Simulation summary

Calculations on the (110) surface of In2Si2O7 in C2/m (10.4 Å film) with PBEsol yield a surface energy of 0.93 J/m2.
With PBEsol, we obtain for a (100) film of NiGe (about 8 Å thick, with Si for the outermost Ge) a density of states within about 0.2 eV of the Fermi level of 0.539 states/eV per atom.
With PBE+D3(BJ), we obtain for a sheet of SbAsP2 in P1 (4 layers) (remark: doubtful) a work function of 3.75 eV.
With PBEsol, we obtain for a neutral gallium antisite on the antimony site (Ga_Sb) (site 1 of 2) in Ga₂PSb in No. 160 (32-atom simulation cell, with respect to the elemental phases) (remark: doubtful: it includes the strain energy of another functional's geometry) a formation energy of 0.62 eV.